Calculated properties

- monoclinic Sr₂In₂O₅(100) surface (space group C2/m, no. 12), 9.6 Å film: GGA-PBEsol theoretical E_gap 1.36 eV